DFT results

PBEsol gives ordered Mg0.5Cd0.5Se (space group No. 122) a lattice constant a of 6.001 Å and a length of lattice vector c of 12.06 Å.